| Compound | Space group | Case | Method | Remark | Result |
|---|---|---|---|---|---|
| MgNa₂Cl₄ | Pbam | - | r²SCAN | - | V/N 22.2 Å^3/atom |
| Mg4TeSe2S | I-42m | - | r²SCAN | - | G-modulus 17 GPa; Young modulus 46 GPa |
| Co4GaGe3 | R3 | - | r²SCAN | - | G-modulus 92 GPa; Young modulus 234 GPa |
| Ga₂Co₂₁B₆ | Fm3̄m | - | r²SCAN | - | G-modulus 88 GPa; Young modulus 236 GPa |
| Cr₂Sc₄O₉ | P3̄c1 | - | r2SCAN+U | - | G-modulus 93.2 GPa; Young modulus 242 GPa |
| In3VO6 | Ia-3 | - | HSE06 | - | largest local moment 1.59 μ_B; magnetisation μ0M 0.00 T |
| RuNi₂Sc₆ | I4/mcm | - | r²SCAN | the magnetic order is undecided | largest local moment 0.23 μ_B; magnetisation μ0M 0.00 T; absolute spin polarisation at the Fermi level 0.00 %; energetic preference for ferromagnetism over the lowest-lying alternative ordering -3 meV per magnetic atom |
| Rh₅Fe₂Ge | Pbam | - | r²SCAN | - | E_form -0.30 eV/atom |
| SrPdIn3 | Pnma | (102) surface | r²SCAN | - | surface energy per unit area 0.79 J/m^2 |
| β-Bi₂O₃ | - | (110)-oriented surface | r2SCAN+rVV10 | - | surface energy per unit area 0.57 J/m^2 |
| cubic antiperovskite Sr₃AsN | - | (210)-oriented surface | r²SCAN | may be polar | surface energy per unit area 0.81 J/m^2 |
| Ga₂Ta₅C₃ | R3̄m | - | r²SCAN | - | bulk modulus B 230 GPa |